DFT results

- Nb, migration of the Al_Nb–Vac_Nb pair, path: the lowest for long-range travel: RPBE (remark: an unconfirmed saddle) barrier height for migration 0.66 eV